First-principles data

Within PBEsol+DMFT, Nb5Se4 [I4/m] is found to have a long-time d-shell moment in the paramagnet (maximum over sites) of 0.099 μ_B, a largest instantaneous d-shell magnetic moment of 1.706 μ_B and a quasiparticle mass enhancement of 1.115. A neutral Lu monovacancy (V_Lu) (20-fold site) in LuFe4B [P6/mmm] (36-atom cell) was studied in PBEsol+DMFT, where its long-time d-shell moment in the paramagnet (maximum over sites) equals 1.847 μ_B and its largest instantaneous d-shell magnetic moment equals 2.404 μ_B. A (101) slab of Ti5In4Al [P4/mmm] (5.8 Å film) was studied in PBEsol+DMFT, where its long-time d-shell moment in the paramagnet (maximum over sites) equals 1.038 μ_B, its largest instantaneous d-shell magnetic moment equals 1.890 μ_B and its quasiparticle mass enhancement equals 1.743. A (001) slab of MnAsSe [P21/c] (10.7 Å film) was studied in PBEsol+DMFT, where its long-time d-shell moment in the paramagnet (maximum over sites) equals 2.833 μ_B and its largest instantaneous d-shell magnetic moment equals 3.144 μ_B. Ti4CoPd [P4/mmm] was studied in PBEsol+DMFT, where its long-time d-shell moment in the paramagnet (maximum over sites) equals 0.373 μ_B, its largest instantaneous d-shell magnetic moment equals 1.671 μ_B and its quasiparticle mass enhancement equals 1.362. SrLaCoH6 [F-43m] was studied in PBEsol+DMFT, where its long-time d-shell moment in the paramagnet (maximum over sites) equals 0.567 μ_B and its largest instantaneous d-shell magnetic moment equals 1.365 μ_B. Co3PtNi3 [P63/m] was studied in PBEsol+DMFT, where its long-time d-shell moment in the paramagnet (maximum over sites) equals 1.078 μ_B, its largest instantaneous d-shell magnetic moment equals 1.714 μ_B and its quasiparticle mass enhancement equals 2.480. Within PBEsol+DMFT, a C substitutional on N (C_N) in CaRhN [P4/mmm] (1 in 8) is found to have a long-time d-shell moment in the paramagnet (maximum over sites) of 0.107 μ_B and a largest instantaneous d-shell magnetic moment of 1.241 μ_B. Mg2Ti3AlS8 [R-3m] was studied in PBEsol+DMFT, where its long-time d-shell moment in the paramagnet (maximum over sites) equals 0.648 μ_B and its largest instantaneous d-shell magnetic moment equals 1.534 μ_B. Neutral Ca on the Ba site (Ca_Ba) in BaCaCuBiO5 [P4mm] (36-atom cell) was studied in PBEsol+DMFT (remark: doubtful: the cells may be in different spin or electronic states, so their differences needn't come from the stated change), where its long-time d-shell moment in the paramagnet (maximum over sites) equals 0.037 μ_B and its largest instantaneous d-shell magnetic moment equals 0.463 μ_B. A (100) slab of Pt4Ni3Ga [I4/mmm] (3.8 Å film) was studied in PBEsol+DMFT, where its long-time d-shell moment in the paramagnet (maximum over sites) equals 0.745 μ_B, its largest instantaneous d-shell magnetic moment equals 1.075 μ_B and its quasiparticle mass enhancement equals 2.331. A Bi substitutional on Nb (Bi_Nb) in Heusler NbRu2Al (12.5% Bi) was studied in PBEsol+DMFT, where its long-time d-shell moment in the paramagnet (maximum over sites) equals 0.000 μ_B and its largest instantaneous d-shell magnetic moment equals 1.649 μ_B.